formula & system & functional & remark & reaction energy E_rxn, non-interacting separate adsorbates [eV] \\
\hline
reaction Ir(EtCp)(chd)* → Ir(chd)* + (EtCp)* on Ir(211) & chd: 1,3-cyclohexadiene & optB88-vdW//rev-vdW-DF2 & this method puts whole depositions too far uphill & -1.41 \\